{"compound": "tetragonal InNbTa", "space_group": "I4mm", "system": "(100) facet, 5.2 Å film", "method": "r²SCAN", "density of states within about 0.2 eV of the Fermi level [states/eV per atom]": 0.872}
{"compound": "C₃GaTi₄ MAX phase", "system": "Nb-on-Ti substitution (3-fold site), 12.5% Nb", "method": "HSE06", "density of states within about 0.4 eV of the Fermi level [states/eV per atom]": 0.220}
{"compound": "orthorhombic Cu₂La₃Sn₂", "space_group": "Immm", "method": "LDA", "remark": "doubtful: it includes the strain energy of another functional's geometry", "formation energy [eV per atom]": -0.49}
{"compound": "Ga₂STe", "system": "neutral vacant S site in a sheet, 32-atom cell, from the pure elements", "method": "SevenNet-0 (machine-learned potential)", "formation energy [eV]": 1.98}